DFT results

| Crystal | Symmetry | Case | Method | Remark | Conduction-band effective mass [m₀] |
|---|---|---|---|---|---|
| Ge4S2SeTe | Pm | +1% biaxial strain in the (001) plane | rSCAN | - | 0.25 |
| Mo2SSe3 | P-6m2 | -1% biaxial strain in the (0001) plane | DFT-PBEsol | - | 0.60 |
| Sc2GaN3 | P-3m1 | - | WC | - | 0.38 |
| tetragonal TeI₂ | P4₂/mnm | - | DFT (LDA) | doubtful | 0.58 |